Simulation summary

Crystal  System  Method  Remark  Thermodynamic energy threshold E_thr at 0 K [eV]
reaction VOCl(g) + e⁻ → VCl⁺(g) + O(g) + 2e⁻  -  PBE0-D3(BJ)//ωB97X-D3(BJ)  not checked against measurements  13.70
gas-phase dissociative ionization e⁻ + HfCl(NMe2)2 → Hf(NMe2)2⁺ + Cl + 2 e⁻  -  PBE0-D3(BJ)//ωB97X-D3(BJ)  not checked against measurements  10.92
the gas-phase dissociative electron attachment e⁻ + Ti(NMe2)2 → Ti(NMe2)⁻ + NMe2  -  B2GP-PLYP-D3(BJ)//ωB97X-D3(BJ)  not checked against measurements  2.93
reaction RuF2(g) + e⁻ → RuF⁺(g) + F(g) + 2e⁻  -  PBE0-D3(BJ)//ωB97X-D3(BJ)  not checked against measurements  13.36
the gas-phase dissociative ionization e⁻ + Ta(NtBu)Cl3 → Ta(NtBu)Cl2 + Cl⁺ + 2 e⁻  -  B2GP-PLYP-D3(BJ)//ωB97X-D3(BJ)  not checked against measurements  17.89
reaction CoCl2(OH)(g) + e⁻ → CoCl(OH)⁺(g) + Cl(g) + 2e⁻  -  CCSD(T)//ωB97X-D3(BJ)  not checked against measurements  12.05
gas-phase dissociative electron attachment e⁻ + iBu → CH3CH(CH)CH3 + H⁻  parent molecule: isobutyl radical  CCSD(T)//ωB97X-D3(BJ)  not checked against measurements  3.87
dissociative electron ionisation of an isolated AuF2 molecule giving neutral AuF, F⁺ and 2 outgoing electrons  -  B2GP-PLYP-D3(BJ)//ωB97X-D3(BJ)  not checked against measurements; includes a large, rough spin-orbit shift; an electronic state is unsure  20.28
the gas-phase dissociative electron attachment e⁻ + Ta(SiH3)Cl4 → TaCl4 + SiH3⁻  -  r2SCAN-D4//ωB97X-D3(BJ)  not checked against measurements  0.56
gas-phase dissociative electron attachment e⁻ + TaPhF4 → TaPhF3⁻ + F  -  r2SCAN-D4//ωB97X-D3(BJ)  not checked against measurements  5.10
reaction SnF4(thf)(g) + e⁻ → SnF3(thf)(g) + F⁻(g)  thf: tetrahydrofuran  B2GP-PLYP-D3(BJ)//ωB97X-D3(BJ)  not checked against measurements  1.43
dissociative electron ionisation of an isolated SnCl2(CO) molecule giving neutral SnCl(CO), Cl⁺ and 2 outgoing electrons  -  r2SCAN-D4//ωB97X-D3(BJ)  not checked against measurements  16.73
the gas-phase dissociative ionization e⁻ + Ru(NMe2) → Ru⁺ + NMe2 + 2 e⁻  -  ωB97M-V//ωB97X-D3(BJ)  not checked against measurements; an atom's spin-orbit lowering may be too small  9.21
O atom elimination from WOI upon gas-phase electron capture to leave the WI⁻ anion  -  PBE0-D3(BJ)//ωB97X-D3(BJ)  not checked against measurements; a ground state's spin is unsure  5.80
gas-phase dissociative electron attachment e⁻ + Ru(CNMe) → Ru⁻ + CNMe  CNMe: methyl isocyanide  r2SCAN-D4//ωB97X-D3(BJ)  not checked against measurements; an atom's spin-orbit lowering may be too small  1.35
gas-phase dissociative ionization e⁻ + TiF4(SMe2) → TiF3(SMe2)⁺ + F + 2 e⁻  -  ωB97M-V//ωB97X-D3(BJ)  not checked against measurements  12.39